r2SCAN meta-GGA run on V2TaSn in Cmcm, #63 finished: formation energy = -0.1 eV/atom
DFT (PBEsol) run on YC3O6H3 in R3m, #160 finished: formation energy = -1.5 eV/atom
optB88-vdW run on BaPdZn2 in R-3m, #166 finished: formation energy = -0.5 eV/atom
HSE06 hybrid DFT run on HfV2C2 in R-3m, #166 finished: formation energy = -0.7 eV/atom
r2SCAN meta-GGA run on VTiSn2C4 in P3m1, #156 finished: formation energy = 0.4 eV/atom
RPA@r2SCAN run on Sr2PdPtH8 in C2/m finished: formation energy = -0.5 eV/atom
r2SCAN meta-GGA run on Ag3PS4 in P-43m, #215 finished: formation energy = -0.2 eV/atom
MACE-MPA-0 (machine-learned potential) run on ZrIn6 in Fm-3m finished: formation energy = -0.1 eV/atom
SCAN run on SrMn2C2 in I4/mmm, #139 (remark: doubtful: it includes the strain energy of another functional's geometry) finished: formation energy = -0.1 eV/atom
DFT-LDA run on LiTlCl2 in Cmcm finished: formation energy = -1.5 eV/atom
r2SCAN meta-GGA run on In3Al2P5 in Imm2 finished: formation energy = -0.5 eV/atom
SevenNet-l3i5 (machine-learned potential) run on W2CrSi2C5 in P3m1 finished: formation energy = 0.3 eV/atom